Computed values

| compound | symmetry | theory | mass density [g cm⁻³] | mean NN distance [angstrom] | unit-cell edge length a [angstrom] | b lattice parameter [angstrom] | c [angstrom] | lattice angle β of the conventional cell [°] |
|---|---|---|---|---|---|---|---|---|
| Co8NiPt2 | #8 | r²SCAN | 11.86 | 2.475 | 8.035 | 3.632 | 9.160 | 105.4 |